Relaxed structures from a DFT study of the reaction CH3* → CH2* + H* (decomposition of an adsorbed fragment; the group's H moves to a surface Si atom that is bonded to its site) at the two atoms of one dimer (Si-CH3 and bare Si) on otherwise H-covered 3C-SiC(001)-2×1

They can include metastable forms and reference structures, such as a clean host or a free molecule. Learned potentials proposed many of the starting structures, and made any amorphous part.

A slab (C49H33Si64, net moment 1 μB), relaxed in r2SCAN+rVV10 with the first 48 atoms held:
146
Lattice="12.311 0 0 0 12.311 0 0 0 22.5" pbc="T T F"
H 1.539 1.739 6
H 4.617 1.739 6
H 7.694 1.739 6
H 10.772 1.739 6
H 1.539 4.416 6
H 4.617 4.416 6
H 7.694 4.416 6
H 10.772 4.416 6
H 1.539 7.895 6
H 4.617 7.895 6
H 7.694 7.895 6
H 10.772 7.895 6
H 1.539 10.572 6
H 4.617 10.572 6
H 7.694 10.572 6
H 10.772 10.572 6
Si 1.539 1.21 7.393
Si 4.617 1.21 7.393
Si 7.694 1.21 7.393
Si 10.772 1.21 7.393
Si 1.539 4.946 7.393
Si 4.617 4.946 7.393
Si 7.694 4.946 7.393
Si 10.772 4.946 7.393
Si 1.539 7.365 7.393
Si 4.617 7.365 7.393
Si 7.694 7.365 7.393
Si 10.772 7.365 7.393
Si 1.539 11.101 7.393
Si 4.617 11.101 7.393
Si 7.694 11.101 7.393
Si 10.772 11.101 7.393
C 0 1.539 8.399
C 3.078 1.539 8.399
C 6.156 1.539 8.399
C 9.233 1.539 8.399
C 0 4.617 8.399
C 3.078 4.617 8.399
C 6.156 4.617 8.399
C 9.233 4.617 8.399
C 0 7.694 8.399
C 3.078 7.694 8.399
C 6.156 7.694 8.399
C 9.233 7.694 8.399
C 0 10.772 8.399
C 3.078 10.772 8.399
C 6.156 10.772 8.399
C 9.233 10.772 8.399
Si 3.091 0 9.526
Si 6.144 0 9.526
Si 9.246 0 9.525
Si 12.3 0 9.526
Si 3.091 3.078 9.457
Si 6.144 3.079 9.459
Si 9.242 3.078 9.457
Si 12.3 3.077 9.454
Si 3.092 6.155 9.528
Si 6.143 6.156 9.529
Si 9.243 6.155 9.527
Si 12.299 6.155 9.524
Si 3.091 9.233 9.457
Si 6.144 9.232 9.459
Si 9.242 9.233 9.457
Si 12.3 9.234 9.454
C 1.539 3.077 10.532
C 7.692 3.082 10.538
C 1.539 9.234 10.532
C 7.692 9.229 10.538
C 1.54 0 10.575
C 4.617 0 10.628
C 7.696 0 10.573
C 10.773 0 10.625
C 4.617 3.081 10.592
C 10.773 3.074 10.579
C 1.539 6.156 10.573
C 4.618 6.155 10.634
C 7.692 6.155 10.58
C 10.773 6.155 10.622
C 4.617 9.23 10.592
C 10.773 9.237 10.579
Si 1.54 1.552 11.623
Si 7.696 1.552 11.62
Si 1.536 4.603 11.619
Si 7.691 4.611 11.637
Si 1.536 7.708 11.619
Si 7.691 7.7 11.637
Si 1.54 10.759 11.623
Si 7.696 10.759 11.62
Si 4.618 1.552 11.718
Si 10.773 1.55 11.714
Si 4.617 4.608 11.729
Si 10.773 4.599 11.703
Si 4.617 7.703 11.729
Si 10.773 7.712 11.703
Si 4.618 10.759 11.718
Si 10.773 10.761 11.714
C 0.015 4.606 12.748
C 9.227 4.602 12.748
C 0.015 7.705 12.747
C 9.227 7.709 12.748
C 0.02 1.545 12.757
C 3.058 1.546 12.761
C 6.179 1.543 12.756
C 9.215 1.544 12.756
C 3.05 4.612 12.763
C 6.173 4.615 12.787
C 3.05 7.699 12.763
C 6.173 7.695 12.787
C 0.02 10.766 12.757
C 3.058 10.765 12.761
C 6.179 10.768 12.756
C 9.215 10.767 12.756
Si 0.347 0 13.787
Si 2.729 0 13.79
Si 6.507 0 13.786
Si 8.888 0 13.786
Si 0.344 3.079 13.8
Si 2.725 3.079 13.805
Si 6.511 3.067 13.807
Si 8.893 3.076 13.802
Si 0.312 6.156 13.773
Si 2.693 6.156 13.783
Si 6.518 6.155 13.838
Si 8.899 6.155 13.772
Si 0.344 9.232 13.8
Si 2.725 9.233 13.805
Si 6.511 9.244 13.807
Si 8.893 9.235 13.802
H 3.436 0 15.096
H 5.795 0 15.09
H 9.597 0 15.091
H 11.949 0 15.093
H 5.803 3.025 15.111
H 3.444 3.084 15.106
H 9.609 3.072 15.102
H 11.938 3.083 15.101
H 3.342 6.156 15.112
H 11.869 6.156 15.059
H 3.444 9.227 15.106
H 9.608 9.239 15.103
H 11.938 9.228 15.101
H 5.803 9.287 15.111
C 5.868 6.154 15.603
H 5.26 5.275 15.814
H 5.264 7.037 15.816
H 6.716 6.152 16.29
